Simulation summary

formula, symmetry, system, theory, net spin within the atom's Voronoi cell [electrons]
4H-SiC, P63mc, "vanadium (V, which isn't a vacancy) on Si's site next to interstitial C, 4H polytype, charge +2, spin 1/2, on the quasi-cubic site of Si, about Cs symmetry, nucleus: C with 3 Si at 1.86 to 1.91 Å and 1 V at 1.89 Å, 1.89 Å from the atom with the most spin, mean of 2 alike", r2SCAN on HSE06 geometries, 0.035
α-Al2O3, R-3c, "Tc on Al's site, charge -1, spin 1/2, about C3 symmetry, nucleus: Tc with 6 O at 2.07 to 2.10 Å, part of the defect and with the most spin", r2SCAN on HSE06 geometries, 0.816